Formula & Case & Functional & Remark & ⁶⁷Zn quadrupole coupling constant (C_Q) [MHz] & EFG tensor asymmetry \\
\hline
glassy InGaZnO₄ & Zn atom (neighbours O at 1.94, 1.94, 1.95 and 1.98 Å; nearest metal Zn at 3.03 Å; 2.07 Å from the defect) at an O vacancy (charge +2; the missing O was bonded to 1 In, 1 Ga and 1 Zn; nearest metals In at 1.7 Å, Zn at 2.1 Å, Zn at 3.0 Å, Ga at 3.1 Å and Ga at 3.4 Å) & r2SCAN & such values missed their lab check; a learned potential made the glass; includes a lasting rearrangement of the glass & -11.1 & 0.65 \\